DFT results

Formula, Symmetry, Theory, Lowest optical phonon at the zone centre (negative if imaginary) [cm⁻¹]
K2SnGeBr6, R3, MACE-MPA-0+D3(BJ) (machine-learned potential), 25.08